Computed values

crystal	space group	case	method	lattice constant a [Å]	lattice constant c [Å]	density [g/cm³]	mean distance to the nearest neighbour [Å]	shortest distance from Br to its first shell of neighbours [Å]	longest distance from Br to its first shell of neighbours [Å]
CsSnCl2Br	P4/mmm	+1% biaxial strain in the (001) plane	r²SCAN	5.625	5.842	3.616	3.067	2.921	2.921